cubic NiZnGe (F-43m) by r2SCAN → magnetic moment 0.0 μB/atom
orthorhombic Sn2O(PO4)2 (Pnma) by r2SCAN → magnetic moment 0.0 μB/atom
monoclinic AgCuO2 (C2/m) by r2SCAN → magnetic moment 0.0 μB/atom
cubic FeNi6Cu (Fm-3m) by r2SCAN → magnetic moment 0.8 μB/atom
rhombohedral Al3CrO6 (R3) by r2SCAN+U → magnetic moment 0.0 μB/atom
MgAl2Zr6N9 (R3m) by r2SCAN → magnetic moment 0.0 μB/atom
cubic La3In2Ga3O12 (Ia-3d) by r2SCAN → magnetic moment 0.0 μB/atom
tetragonal Gd2MnN2 (I4/mmm) by r2SCAN → magnetic moment 2.2 μB/atom
orthorhombic distrontium stannate (Cmce) by r2SCAN → magnetic moment 0.0 μB/atom
hexagonal YHS (P-6m2) by r2SCAN → magnetic moment 0.0 μB/atom
orthorhombic TiRuO4 (Cmmm) by r2SCAN → magnetic moment 0.0 μB/atom
MgZr6In (Fm-3m) by r2SCAN → magnetic moment 0.0 μB/atom